DFT results

SrRu₂Ge₂(101) (I4/mmm), terminated by half a plane of Sr, with Ru beneath | DFT-r2SCAN | surface relaxation Δz of the outer Sr atoms (relative to the slab center, outward positive) -0.17 angstrom